Ta3NbN4O4 (space group Cm) was studied in DFT-PBEsol, where its formation energy equals -1.96 eV per atom.

Within PET-MAD-S 1.6 (machine-learned potential), In7PAs6 (space group R3) is found to have a formation energy of -0.38 eV per atom.

Pt3S8V (space group P2/m, no. 10) was studied in SevenNet-l3i5 (machine-learned potential) (remark: doubtful: it includes the strain energy of another functional's geometry), where its formation energy equals -0.41 eV per atom.

HgZnSeTe (space group R3m) was studied in SevenNet-l3i5+D3(BJ) (machine-learned potential), where its formation energy equals -0.31 eV per atom.

Within DFT (LDA), InGaAsSb (space group Pmm2) is found to have a formation energy of -0.16 eV per atom.

C4TaTi2V (space group C2/m, no. 12) was studied in PW91 (remark: doubtful: it includes the strain energy of another functional's geometry), where its formation energy equals -0.76 eV per atom.

Within PBE+U, Gd2ZnTiO6 (space group P21/c) is found to have a formation energy of -3.36 eV per atom.

Within PBE+D3(BJ), AlAs2Cl2Nb (space group P2/m, no. 10) is found to have a formation energy of -0.49 eV per atom.

In the lab, BN (hexagonal, P63/mmc) shows a formation enthalpy of -254.4 kJ/mol (298 K). Within vdW-DF-C09, BN (space group P-6m2, no. 187) is found to have a formation energy of -1.55 eV per atom.

Within MACE-MPA-0 (machine-learned potential), O6PbZnZr2 (space group P4/mmm, no. 123) is found to have a formation energy of -2.25 eV per atom.

GaMo (space group P213, no. 198) was studied in TPSS (remark: doubtful: it includes the strain energy of another functional's geometry), where its formation energy equals 0.02 eV per atom.

Within LAK, O6SnSrTi2 (space group P4/mmm, no. 123) (remark: doubtful: it includes the strain energy of another functional's geometry) is found to have a formation energy of -2.96 eV per atom.

ordered In1.5Al0.5O3 (space group R3, no. 146) was studied in DFT-PBEsol (remark: doubtful: it includes the strain energy of another functional's geometry), where its formation energy equals -1.95 eV per atom.

GaKO4Si (space group P63, no. 173) was studied in DFT (LDA) (remark: doubtful: it includes the strain energy of another functional's geometry), where its formation energy equals -2.55 eV per atom.

Within DFT (LDA), CoMo2NiSi2 (space group R-3m, no. 166) (remark: doubtful: it includes the strain energy of another functional's geometry) is found to have a formation energy of 0.02 eV per atom.

Within DFT-PBEsol, CO4Sn (space group P4/nbm, no. 125) (remark: doubtful: it includes the strain energy of another functional's geometry) is found to have a formation energy of -1.13 eV per atom.

Ba2TiMoO6 (space group P4/mmm) was studied in RPBE (remark: doubtful: it includes the strain energy of another functional's geometry), where its formation energy equals -2.51 eV per atom.

Within DFT-PBEsol, ClMn2P (space group P3m1, no. 156) (spins ferromagnetic) (remark: doubtful) is found to have a formation energy of -0.06 eV per atom.

CoS2SbTe2 (space group P-6m2, no. 187) was studied in DFT-PBEsol, where its formation energy equals 0.00 eV per atom.

Within optB88-vdW, CaHf2O6Sr (space group I-42m, no. 121) (remark: doubtful: it includes the strain energy of another functional's geometry) is found to have a formation energy of -3.73 eV per atom.

Within DFT (r2SCAN), B2NSb (space group P3m1, no. 156) is found to have a formation energy of 0.79 eV per atom.

Within DFT (LDA), Al5CuNi3Ru (space group P4mm, no. 99) (remark: doubtful: it includes the strain energy of another functional's geometry) is found to have a formation energy of -0.60 eV per atom.

AgNaS (space group Cmcm, no. 63) was studied in DFT-PBEsol, where its formation energy equals -0.57 eV per atom.

Within revPBE, ZnGaS2Cl (space group P2/m) (remark: doubtful: it includes the strain energy of another functional's geometry) is found to have a formation energy of -0.47 eV per atom.

Cd3Se2SnTe2 (space group P4mm, no. 99) was studied in rev-vdW-DF2, where its formation energy equals -0.38 eV per atom.

GePbSn2 (space group P3m1, no. 156) was studied in DFT-PBEsol, where its formation energy equals 0.18 eV per atom.

Within DFT-PBE, Fe3RuSn4 (space group R3, no. 146) (remark: doubtful: it includes the strain energy of another functional's geometry) is found to have a formation energy of 0.34 eV per atom.

In experiments on RbBr (cubic, Fm-3m), the formation enthalpy is -394.6 kJ/mol, or -2.045 eV/atom (298 K). Within DFT-PBEsol, RbBr (space group P63/mmc) is found to have a formation energy of -1.81 eV per atom.

As2O7Zn2 (space group C2/m, no. 12) was studied in revPBE+D3(BJ), where its formation energy equals -1.05 eV per atom.

Within PET-OMat-S (machine-learned potential), Co6Pd (space group P-3m1) is found to have a formation energy of 0.05 eV per atom.

Within SevenNet-l3i5 (machine-learned potential), ScBN2 (space group P-6m2) (remark: doubtful: it includes the strain energy of another functional's geometry) is found to have a formation energy of 0.05 eV per atom.

Within DFT-PBEsol, GeO4Zn3 (space group Cm, no. 8) (remark: doubtful: it includes the strain energy of another functional's geometry) is found to have a formation energy of -1.12 eV per atom.